We ran DFT-r2SCAN on Sb3Te4 (space group P63/m, no. 176) and found that its heat of formation is 0.06 eV/atom.

We ran LAK on ordered Cd0.8Hg0.2S0.4Te0.6 (space group Cm, no. 8) (remark: doubtful: it includes the strain energy of another functional's geometry) and found that its heat of formation is -0.56 eV/atom.